- Pt<sub>3</sub>WRe<sub>2</sub>Hf<sub>6</sub> [No. 65]: LDA (remark: doubtful: it includes the strain energy of another functional's geometry) energy relative to the composition-weighted average of Hf<sub>2</sub>RePt and Hf<sub>2</sub>WPt in their P4/mmm forms -5.282 meV atom⁻¹